First-principles data

When LaGaTeSe (Pm) (4 + 4 superlattice) is calculated with r2SCAN, the average Se nearest-neighbor distance is 2.750 angstrom and the average Te nearest-neighbor distance is 2.859 angstrom.